Zr2Ga (I4/mcm), r2SCAN structure / PBEsol + Boltzmann transport with a constant mean free path (remark: not checked against measurements) / transverse Lorentz-force magnetoresistance Δρ/ρ (mean over three axes, B × MFP = 100 T nm): 3.4 % / transverse Lorentz-force magnetoresistance Δρ/ρ (mean over three axes, B × MFP = 1000 T nm): 66 % / ordinary (orbital) longitudinal magnetoresistance averaged over three axes at a field–mean-free-path product of 100 T nm: 1.7 % / ordinary (orbital) longitudinal magnetoresistance averaged over three axes at a field–mean-free-path product of 1000 T nm: 24 %